DFT results

Crystal & System & Theory & Remark & Core-level Hf 4f7/2 binding-energy shift (relative to the substrate's own line) [eV] \\
\hline
bare, unpassivated (-111) surface of the monoclinic polymorph of HfO₂ & surface Hf atom (bonded to 6 O, and to N of the adsorbate; 1.1 Å below the adsorbate-free surface's top heavy atom; one of 2 alike) beside the adsorbed product of the step Hf(NMe2)3* → Hf(NMe2)2* + NMe2* (earlier: Hf(NMe2)4 dissociates at its bond to NMe2), coverage 0.76 per nm² & PBEsol ΔSCF on r2SCAN+rVV10 geometries & its lab check passed, but had no case like this; the product may have lower forms; less sure for a transition metal in a compound & -0.29 \\